Calculated properties

Calculations on orthorhombic Dy2TeSe2(100) surface (space group Pnma, No. 62) with r2SCAN+rVV10 (remark: 4f levels left out) yield an ionization potential of 5.60 eV.
Calculations on the (102) surface of MgBeTe2 (space group I-42d) with r2SCAN+rVV10 yield an ionization potential of 5.76 eV.
Calculations on orthorhombic Zr3O3N2(110) surface (space group Cmcm, No. 63) with r2SCAN+rVV10 yield an ionization potential of 5.58 eV.
With r2SCAN+U, we obtain for trigonal BaAg2MnV2O8(01-12) surface (space group P-3, No. 147) an ionization potential of 5.77 eV.
Calculations on orthorhombic YCrGeO5(121) surface (space group Pbam, No. 55) with r2SCAN+U yield an ionization potential of 5.52 eV.
Calculations on cubic Cs2AgAlCl6(210) surface (space group Fm-3m, No. 225) with r²SCAN yield an ionization potential of 6.23 eV.
With r²SCAN, we obtain for triclinic K4ZnW3O12(001) surface (space group P-1, No. 2) an ionization potential of 5.93 eV.
Calculations on orthorhombic Li2Tl2GeTe4(010) surface (space group Fmm2, No. 42) with r2SCAN+rVV10 yield an ionization potential of 4.78 eV.
Calculations on monoclinic KLa2NbO6(001) surface (space group C2/m, No. 12) with r²SCAN yield an ionization potential of 4.38 eV.
Calculations on orthorhombic Cu2MgSiSeS3(010) surface (space group Pmn21, No. 31) with r²SCAN yield an ionization potential of 5.12 eV.
With r2SCAN+rVV10, we obtain for tetragonal Ca4Bi2O(001) surface (space group I4/mmm, No. 139) an ionization potential of 3.75 eV.
With r²SCAN, we obtain for trigonal K4Hf5O12(10-11) surface (space group P-3m1, No. 164) an ionization potential of 4.87 eV.
Calculations on the (410) face of harmunite (monocalcium ferrite) with r²SCAN yield an ionization potential of 4.17 eV.
With r²SCAN, we obtain for monoclinic CsSb2F7(11-1) surface (space group C2/c, No. 15) an ionization potential of 7.12 eV.
With r²SCAN, we obtain for chalcopyrite BeGeP2(110) surface an ionization potential of 5.64 eV.
Calculations on orthorhombic YInSe3(010) surface (space group Cmc21, No. 36) with r2SCAN+rVV10 yield an ionization potential of 6.61 eV.
With r2SCAN+rVV10, we obtain for the (001) face of monoclinic stannic selenide (SnSe2) (space group P21/c, No. 14) an ionization potential of 6.27 eV.
Calculations on rhombohedral ScInTe2(0001) surface (space group R-3m, No. 166) with r2SCAN+rVV10 yield an ionization potential of 3.61 eV.
Calculations on rock-salt barium monotelluride(100) surface with r²SCAN yield an ionization potential of 4.51 eV. As measured, BaTe (cubic, Fm-3m) has an ionisation energy of 4.8 eV (298 K, photoelectric threshold).
Calculations on tetragonal Ag2CdSnTe4(001) surface (space group I-42m, No. 121) with r2SCAN+rVV10 yield an ionization potential of 5.20 eV.
With r²SCAN, we obtain for the (10-10) surface of La3MnFeS7 (space group P63) an ionization potential of 4.79 eV.
Calculations on the (10-10) surface of Ba3Ca3Sb2N2 (space group P63/mmc) with r2SCAN+rVV10 yield an ionization potential of 3.15 eV.
With r2SCAN+rVV10, we obtain for the (001) surface of K2Pd3Se4 (space group Fddd) an ionization potential of 3.88 eV.
With r2SCAN+D4, we obtain for monoclinic Cu2SiSe3(010) surface (space group Cc, No. 9) an ionization potential of 5.09 eV.
Calculations on hexagonal ZnMoN2(0001) surface (space group P63/mmc, No. 194) with r²SCAN yield an ionization potential of 4.17 eV.
Calculations on the (010) surface of AsPO5 (space group P212121) with r2SCAN+rVV10 yield an ionization potential of 9.46 eV.
With r²SCAN, we obtain for trigonal CaMg2As2(10-11) surface (space group P-3m1, No. 164) an ionization potential of 3.99 eV.
Calculations on the (11-20) surface of wurtzite ZnS (space group P63mc) with r²SCAN yield an ionization potential of 6.38 eV. When ZnS (phase not stated) is measured, the ionisation energy is 7.5 eV.
Calculations on monoclinic Bi3ScSe6(10-1) surface (space group P21/m, No. 11) with r2SCAN+rVV10 yield an ionization potential of 4.69 eV.
Calculations on tetragonal Mg4CdTe5(210) surface (space group I-4, No. 82) with r2SCAN+rVV10 yield an ionization potential of 5.98 eV.
With r2SCAN+rVV10, we obtain for the (01-11) surface of Ho2O2S (space group P-3m1) (remark: 4f levels left out) an ionization potential of 5.48 eV.
With r²SCAN, we obtain for the (001) face of triclinic scandium digermanate (Sc2Ge2O7) (space group P-1, No. 2) an ionization potential of 7.58 eV.